* realgar (arsenic(II) sulfide): r2SCAN+rVV10 elastic shear modulus 7 GPa, Young's modulus (Y) 18 GPa
* Ba3Al2Si2 (#71): r2SCAN+rVV10 crystal density 3.97 g/cm³, signed distance to the hull of all other phases (positive above) -14 meV/atom, cohesive energy 3.87 eV per atom, DOS(EF) 0.40 per eV per atom